Calculated properties

Within DFT (LDA), the (100) surface of YPdBC (P4/nmm) (11.1 Å film) (remark: doubtful: it includes the strain energy of another functional's geometry) is found to have a specific surface energy of 2.07 J m⁻².
Within DFT-PBEsol, Co substituting for Fe in a sheet of Fe2NiTe2 (1 in 8) is found to have a density of states N(E) averaged over approximately E$_F$ ± 0.4 eV of 0.834 states/eV per atom, a DOS spin polarization near E$_F$ of -29.84 %, a total magnetic moment per cell of 17.89 μ_B and a maximum site-projected spin moment of 2.401 μ_B.
Within DFT-HSE06, a (100) slab of SrTiN$_2$ (around 10 angstroms thick, outermost titanium swapped out for germanium) is found to have a calculated electronic band gap of 1.77 eV.
Pb$_{Sb}$ in monoclinic Mg$_2$RhCoSb$_2$ (C2/c) (1 in every 8 substituted) was studied in DFT-PBEsol, where its density of states N(E) averaged over approximately E$_F$ ± 0.4 eV equals 0.579 states/eV per atom, its DOS spin polarization near E$_F$ equals -1.30 %, its total magnetic moment per cell equals 3.408 μ_B and its maximum site-projected spin moment equals 0.798 μ_B.
Within DFT-HSE06, the (001) facet of monoclinic AmI$_2$ (P2$_1$/c) (t$_{film}$ = 7.6 Å) is found to have a net magnetic moment μ of 2.33 Bohr magnetons per atom.
A sheet of Ta2W2MoS10 was studied in r2SCAN+rVV10, where its electron affinity χ equals 5.67 eV.
Vac$_{Mo}$[0] (site 2 of 3) in trigonal VMo$_3$Ga$_2$C$_2$ (P3m1) (32-atom simulation cell) was studied in DFT-r2SCAN, where its average displacement of first-nearest-neighbor atoms away from the defect site equals -0.089 Å and its max. displacement of host atoms equals 0.091 Å.
Within PBEsol+SOC, the (010) facet of fergusonite CeNbO$_4$ (t$_{film}$ = 5.6 Å) is found to have a specific surface energy of 1.22 J m⁻².
Within DFT-PBEsol, V$_{Nb}$[0] (site 1 of 3) in tetragonal TaNb$_7$ (I4/mmm) (32-atom simulation cell) is found to have a density of states N(E) averaged over approximately E$_F$ ± 0.4 eV of 1.351 states/eV per atom.
CeY3Ag8In4 (Pm-3m) was studied in PET-OMat-S (machine-learned potential), where its polycrystalline transverse sound velocity equals 1.644 km s⁻¹ and its Debye characteristic temperature from elastic data equals 197.3 K.
Bi substituting for Se in MgZn5S5Se (P3m1) (1 in 4) was studied in PBEsol+D3(BJ) (remark: doubtful: the moment doesn't fit the electron count, so bands are partly filled on this k-mesh), where its calculated max. energy gap near E$_F$ equals 0.264 eV and its calculated HOMO-LUMO energy gap ΔE$_{HL}$ equals 0.000 eV.
In2Ga2Se3S (Fmm2) was studied in DFT-PBEsol (remark: doubtful: the cell and its end members may not have kept one structure), where its mixing energy relative to InGaSe$_2$ and InGaS$_2$ in the I4/mcm structure equals 2.649 meV/atom.